{"compound": "Si2N2O", "space_group": "Cmc21", "system": "N on O's site next to interstitial H, charge -1, spin 1/2, about Cs symmetry, nucleus: O with 2 Si at 1.62 Å, 3.44 Å from the atom with the most spin", "method": "r²SCAN on HSE06 geometries", "remark": "this charge is never the stable one", "¹⁷O quadrupole coupling constant [MHz]": -5.09, "integrated spin magnetization in the atom's Voronoi volume [electrons]": 0.064}
{"compound": "monoclinic HfO2", "space_group": "P21/c", "system": "Si on Hf's site next to interstitial N, charge 0, spin 1/2, about C1 symmetry, nucleus: O with 1 Si at 1.85 Å and 3 Hf at 2.21 to 2.49 Å, 2.68 Å from the atom with the most spin", "method": "r²SCAN on HSE06 geometries", "remark": "this charge is never the stable one", "¹⁷O quadrupole coupling constant [MHz]": -3.04, "integrated spin magnetization in the atom's Voronoi volume [electrons]": 0.014}
{"compound": "rutile titanium dioxide", "space_group": "No. 136", "system": "Hᵢ, charge 0, spin 1/2, about C1 symmetry, nucleus: O with 3 Ti at 1.89 to 2.05 Å, 2.05 Å from the atom with the most spin", "method": "HSE06", "remark": "the sign means little, as η is near 1", "¹⁷O quadrupole coupling constant [MHz]": 1.42, "EFG asymmetry parameter η": 0.95}
{"compound": "alpha-quartz silica", "space_group": "No. 154", "system": "(P_Si + Oᵢ) complex, charge 0, spin 1/2, about C2 symmetry, nucleus: O with 1 Si at 1.61 Å and 1 P at 1.65 Å, 2.14 Å from the atom with the most spin, mean of 2 alike", "method": "r²SCAN on HSE06 geometries", "¹⁷O quadrupole coupling constant [MHz]": -6.45, "integrated spin magnetization in the atom's Voronoi volume [electrons]": 0.129}
{"compound": "corundum (aluminum oxide)", "system": "V_O, charge -1, spin 1/2, about C1 symmetry, nucleus: O with 3 Al at 1.78 to 1.87 Å, 4.47 Å from the atom with the most spin", "method": "r²SCAN on HSE06 geometries", "remark": "this charge is never the stable one", "¹⁷O quadrupole coupling constant [MHz]": 2.38, "integrated spin magnetization in the atom's Voronoi volume [electrons]": 0.057}
{"compound": "IGZO (InGaZnO₄)", "space_group": "No. 10", "system": "Zn_Ga, Ga and Zn ordered in rows, charge +1, spin 1, about Cs symmetry, nucleus: O with 2 Ga at 1.91 to 2.15 Å and 2 Zn at 1.97 to 2.01 Å, 2.61 Å from the atom with the most spin, mean of 2 alike", "method": "PBEsol on HSE06 geometries", "remark": "the sign means little, as η is near 1", "¹⁷O quadrupole coupling constant [MHz]": -2.21}
{"compound": "ordered Hf₀.₅Zr₀.₅O₂", "space_group": "No. 7", "system": "C_O, polar orthorhombic phase, Hf and Zr in alternate (001) planes, charge +3, spin 1/2, on the O site with 2 Hf and 2 Zr at a mean 2.19 Å, about C1 symmetry, nucleus: O with 2 Zr at 2.12 to 2.30 Å and 2 Hf at 2.12 to 2.33 Å, 2.76 Å from the atom with the most spin", "method": "r²SCAN on HSE06 geometries", "remark": "the sign means little, as η is near 1", "¹⁷O quadrupole coupling constant [MHz]": 0.83}
{"compound": "bixbyite In2O3", "space_group": "Ia-3", "system": "Cr on In's site, charge 0, spin 3/2, on the In site with 6 O at a mean 2.18 Å, about S6 symmetry, nucleus: O with 4 In at 2.13 to 2.22 Å, 4.09 Å from the atom with the most spin, mean of 6 alike", "method": "r²SCAN on HSE06 geometries", "¹⁷O quadrupole coupling constant [MHz]": 1.33, "integrated spin magnetization in the atom's Voronoi volume [electrons]": 0.004}
{"compound": "HfSiO4", "space_group": "I41/amd", "system": "vacancy of O next to interstitial H, charge 0, spin 1/2, about Cs symmetry, nucleus: O with 1 Si at 1.62 Å and 2 Hf at 2.10 to 2.24 Å, 4.41 Å from the atom with the most spin, mean of 2 alike", "method": "r²SCAN on HSE06 geometries", "remark": "this charge is never the stable one", "¹⁷O quadrupole coupling constant [MHz]": 2.39, "integrated spin magnetization in the atom's Voronoi volume [electrons]": 0.017}
{"compound": "zinc oxide (ZnO)", "system": "Au_Zn, charge 0, spin 1/2, about Cs symmetry, nucleus: O with 4 Zn at 1.97 to 2.00 Å, 5.31 Å from the atom with the most spin", "method": "DD-PBE0 on HSE06 geometries", "¹⁷O quadrupole coupling constant [MHz]": -0.38, "integrated spin magnetization in the atom's Voronoi volume [electrons]": 0.008}
{"compound": "baddeleyite (zirconium dioxide)", "system": "(N_O + Hᵢ) complex, charge -1, spin 1/2, on the O site with 3 Zr at a mean 2.09 Å, about C1 symmetry, nucleus: O with 4 Zr at 2.14 to 2.28 Å, 2.21 Å from the atom with the most spin", "method": "r²SCAN on HSE06 geometries", "remark": "this charge is never the stable one", "¹⁷O quadrupole coupling constant [MHz]": -0.38, "integrated spin magnetization in the atom's Voronoi volume [electrons]": 0.059}
{"compound": "alpha-quartz germania", "space_group": "No. 152", "system": "F_O, charge 0, spin 1/2, about C1 symmetry, nucleus: O with 2 Ge at 1.73 to 1.76 Å, 3.42 Å from the atom with the most spin", "method": "r²SCAN on HSE06 geometries", "remark": "this charge is never the stable one", "¹⁷O quadrupole coupling constant [MHz]": -7.45, "integrated spin magnetization in the atom's Voronoi volume [electrons]": 0.013}